Calculated properties

Within PBEsol on HSE06 geometries, a pair made of P at the Si position and a missing N atom in β-Si3N4 (charge -3, spin 1/2, on the N site with 3 Si at a mean 1.74 Å, about Cs symmetry, nucleus: N with 3 Si at 1.72 to 1.77 Å, 3.08 Å from the atom with the most spin, mean of 2 alike) (remark: its atoms moved far from the named sites) is found to have an isotropic part of the nitrogen-14 hyperfine tensor of 15.0 MHz, a dipolar hyperfine coupling T of ¹⁴N (A∥ = A_iso + 2T) of 1.72 MHz, a ¹⁴N quadrupole coupling constant e²qQ/h of -2.27 MHz and a Voronoi spin population of the atom of 0.040 electrons.